First-principles data

1. (10-11) HfCu2 surface (P6/mmm), 20.1 Å slab: PBEsol work function φ 4.25 eV
2. (100) CaRhIrSn2 surface (P4/nmm), 4.4 Å slab: LDA work function φ 4.07 eV